formula	symmetry	case	method	result
Sc5Ga2O2	Imma	-	r2SCAN, harmonic	lowest optical phonon at Γ (negative if imaginary) by r2SCAN 34 cm⁻¹; highest phonon at Γ without the LO shift by r2SCAN 548 cm⁻¹; lowest phonon among the waves that double the cell (negative if imaginary) by r2SCAN 11 cm⁻¹; most imaginary phonon (negative, or 0 if there is none) by r2SCAN 0 cm⁻¹; top of the phonon spectrum by r2SCAN 548 cm⁻¹; mean phonon frequency by r2SCAN 238 cm⁻¹
indium zirconium nitride (InZr$_{4}$N$_{3}$)	P6$_{3}$/mmc	(10$\bar{1}$2) facet	r2SCAN	surface energy 1.94 J/m2
Bi$_{3}$GeS$_{6}$	Cmc2$_{1}$	-	r2SCAN+rVV10	shear modulus 14 GPa; Young's modulus 40 GPa
manganese americium nitride (MnAm$_{2}$N$_{3}$)	Immm	(110) facet	r2SCAN	work function 3.55 eV